formula  system  functional  remark  result
amorphous Al2O3 on amorphous InGaZnO4  O atom (bonded to 3 Al at 1.80 to 1.98 Å; 4.7 Å from the defect's centre; 1.2 Å into the amorphous Al2O3 from the interface) at an O vacancy (charge +2; 2.0 Å into the amorphous Al2O3 from the interface) in a stack  PBEsol ΔSCF on HSE06 geometries  atoms' shifts narrowly missed their lab check; one small model of the interface; includes a wider rearrangement of the stack; not converged with the cell's size  change in the same atom's O 1s binding energy on introducing the defect 1.21 eV; O 1s ΔBE, initial-state part (with defect minus without, same atom) 1.08 eV
hafnon (HfO<sub>4</sub>Si)  H interstitial complexed with the H interstitial, charge -2, atom: O with 1 Si at 1.73 Å and 2 Hf at 2.08 to 2.10 Å, 2.1 Å from the defect  r²SCAN ΔSCF  such values missed their lab check  ΔBE(O 1s) vs. defect-free bulk -1.71 eV; initial-state component of the oxygen 1s XPS chemical shift, referenced to the defect-free host -1.39 eV; ΔE<sub>B</sub>(O 1s) due to final-state effects (vs. the pristine host) -0.32 eV
SiO2 on Si(110)  O atom (bonded to 2 Si at 1.62 to 1.64 Å with an angle of 127°; 2.3 Å from the defect's centre; 2.3 Å into the amorphous SiO2 from the interface) at an O vacancy (charge 0; 0.6 Å into the amorphous SiO2 from the interface) in a stack  HSE06 ΔSCF  atoms' shifts narrowly missed their lab check; one small model of the interface  oxygen 1s binding energy minus its average over the interior of the amorphous SiO<sub>2</sub> lacking the defect -0.50 eV
amorphous In-Ga-Zn oxide (In:Ga:Zn = 1:4:1)  O atom (of a hydroxyl; neighbours Ga at 1.86 Å (which has 4 O), Zn at 2.02 Å (5 O); H at 0.969 Å; 0.97 Å from the defect) at interstitial H (charge +1; as a hydroxyl; nearest metals Ga at 2.3 Å, Zn at 2.5 Å, Ga at 2.5 Å, Ga at 2.5 Å and Zn at 2.8 Å)  r²SCAN ΔSCF  a learned potential made the glass; without the cell's charged background, about 0.2 eV higher per unit of positive charge  ΔBE(O 1s) relative to the O mean in the defect-free film 1.41 eV
amorphous InGaZnO_x (In/Ga/Zn molar ratio 2/2/1)  O atom (of a hydroxyl; neighbours Ga at 1.82 Å (which has 4 O), In at 2.13 Å (6 O); H at 1.010 Å; 1.01 Å from the defect) at interstitial H (charge +1; as a hydroxyl; nearest metals Ga at 2.3 Å, Ga at 2.3 Å, Zn at 2.4 Å, Zn at 2.5 Å and In at 2.6 Å)  HSE06 ΔSCF on r²SCAN geometries  a learned potential made the glass; includes a lasting rearrangement of the glass; without the cell's charged background, about 0.2 eV higher per unit of positive charge  ΔBE(O 1s) relative to the O mean in the defect-free film 1.00 eV
dried non-crystalline SiO<sub>2</sub> with strained, surface-exposed Si and free OH at an areal density of 1.4 nm⁻²  O atom (bonded to C and Si, and to Si of the surface; O-C 1.44 Å, O-Si 1.92 Å, O-surface Si 1.75 Å) of intact adsorbed Si(nPr)(OMe)3, at a coverage of 0.69/nm²  HSE06 ΔSCF on r²SCAN+rVV10 geometries  not checked against measurements; one small patch, and a learned potential made the glass; the surface is metastable, as it has a lower form  core-level O 1s binding-energy shift (relative to O bonded to C and Si in gaseous Si(nPr)(OMe)3) 1.62 eV
bare NiSi(010), in the setting Pnma, whose b is the shortest axis  O atom (bonded to Ru, and to Si of the surface; one of 3 alike) of intact adsorbed RuO4, coverage 0.89 per nm²  PBEsol ΔSCF on r²SCAN+rVV10 geometries  not checked against measurements; the thin slab distorts; the surface is metastable, as it has a lower form; partly dissociated, with a bond stretched by over 18%; at best metastable, as a reacted form is lower  O 1s CLS vs. Ru-bonded O in gas-phase RuO<sub>4</sub> (WF of the adsorbate-free surface added) -5.13 eV
amorphous Al2O3 between TiN(001) electrodes with 5.2 more O per nm²  O atom (bonded to 5 Ti at 2.06 to 2.27 Å; 0.1 Å from the defect's centre; in the electrode's outer plane) at an N vacancy (in the electrode's outer plane) in a stack  r²SCAN ΔSCF  atoms' shifts narrowly missed their lab check; one small model of the interface; the stack has a lower, rebuilt form; includes a wider rearrangement of the stack; atoms move off their sites; the shift's zero is unsure by a few tenths of an eV  O 1s core-level shift relative to the mean binding energy 3 to 5.5 Å from the metal in defect-free amorphous Al<sub>2</sub>O<sub>3</sub> -0.13 eV
amorphous Al<sub>2</sub>O<sub>3</sub>/amorphous In<sub>3</sub>GaZn<sub>2</sub>O<sub>8</sub> heterostructure  O atom (bonded to 1 H at 0.98 Å, 1 Zn at 1.95 Å and 1 In at 2.16 Å; bonded to the added H; 4.1 Å into the amorphous In3GaZn2O8 from the interface) at an O vacancy with added 2 H (charge +2; 6.0 Å into the amorphous In3GaZn2O8 from the interface) in a stack  HSE06 ΔSCF  atoms' shifts narrowly missed their lab check; one small model of the interface; includes a wider rearrangement of the stack; the passivant doesn't stay bonded at the defect  change in the same atom's O 1s binding energy on introducing the defect 2.36 eV
adsorbate-free Ru (0001) facet  O atom (in C8H8O2Ru; bonded to C, and to Ru of the surface; one of 2 alike) of reacted tricarbonyl(1,3-cyclohexadiene)ruthenium (split into C8H8O2Ru (on Ru) and CO (on Ru)), at a coverage of 0.99/nm²  PBEsol ΔSCF on r²SCAN+rVV10 geometries  not checked against measurements; other products may be lower  core-level O 1s binding-energy shift (relative to O bonded to C in gaseous Ru(chd)(CO)3, after adding the adsorbate-free surface's work function) -3.16 eV
dimer-reconstructed Si<sub>0.5</sub>Ge<sub>0.5</sub>(100) bearing OH on Si and H on Ge in all dimers, in an alternating left-right pattern along the row  O atom (in C2H4O2; bonded to C, and to Si of the surface) of reacted acetic acid (inserted into a surface Ge-Si bond), at a coverage of 0.82/nm²  r²SCAN ΔSCF on r²SCAN+rVV10 geometries  not checked against measurements; one random arrangement of the alloy; other products may be lower  O 1s XPS chemical shift referenced to the O atom bonded to C in the free AcOH molecule -1.91 eV; initial-state term of ΔE<sub>B</sub>(O 1s) relative to O attached to C in AcOH gas 0.72 eV; electronic relaxation part of the oxygen 1s XPS shift, referenced to O attached to C in AcOH vapour -2.63 eV
amorphous InGaZnO_x (In/Ga/Zn molar ratio 3/1/1)  O atom (neighbours Zn at 1.99 Å (which has 4 O), In at 2.12 Å (6 O), In at 2.16 Å (5 O), In at 2.34 Å (5 O); 2.47 Å from the defect) at interstitial H (charge -1; as H on metal; nearest metals In at 1.9 Å, In at 2.1 Å, In at 2.9 Å, In at 3.2 Å and In at 3.7 Å)  HSE06 ΔSCF on r²SCAN geometries  not checked against measurements; a learned potential made the glass; usually not the lowest form at this charge; includes a lasting rearrangement of the glass; without the cell's charged background, about 0.2 eV higher per unit of positive charge  ΔBE(O 1s) relative to the O mean in the defect-free film -0.54 eV